Computed values

- AlWB (Cmcm, #63): r2SCAN percent a-axis strain at 1% volumetric strain 0.33, percent change in lattice parameter b per 1% change in volume 0.38, percent expansion of the c axis for 1% volume expansion 0.29